Within r2SCAN+D3(BJ), CdSrAsI (R-3m, No. 166) is found to have a formation energy per atom of -1.31 eV/atom.
Within AK13, AlGaAsSb (Pmm2, No. 25) (-1.5% biaxial strain in the (001) plane) is found to have a calculated band gap of 0.97 eV.